DFT results

| crystal | space group | experiment | method | remark | result |
|---|---|---|---|---|---|
| B3 beryllium telluride | - | refractive index = 2.65 (at 589 nm) | r²SCAN+D3 | of the electrons alone, at long wavelengths | refractive index 2.63; Δn 0.000 |
| dilithium hexafluorozirconate | No. 162 | a = 4.98, c = 4.66 Å | SCAN | - | unit cell dimension a 4.930 angstrom; lattice parameter c 4.631 angstrom |